When inward hopping of C atoms at the NiSi(111) surface with Ni/Si termination (lattice setting b < a < c, 1.3 × 10¹⁴ C atoms/cm², initial state the most stable site at depth ≤ 2.15 Å, final state the most stable site at depth 2.15–4.3 Å) is calculated with r2SCAN+rVV10 on rescaled rev-vdW-DF2 geometries (remark: not checked against measurements; a host atom moved far off its site; not the effective barrier, as the route passes a lower minimum that would trap the atom), the transition-state energy relative to the initial state, excluding zero-point energy is 1.34 eV.

When the Gd_Al defect in Al7BN8 (Cm) (chemically ordered alloy, 4b position with a first shell of 4 N at a mean radius of 1.90 Å, growth most favourable to this defect, μ − μ_element = -1.4 eV for Gd and -0.98 eV for Al) is calculated with r2SCAN with HSE06 band edges (remark: the host itself is unstable; the chemical potentials are unsure; not converged with the cell's size; an unsure finite-size correction; the guest's 4f shell is frozen; not checked against measurements), the ΔEf(q = -4) with the Fermi energy at the VBM is 22.54 eV.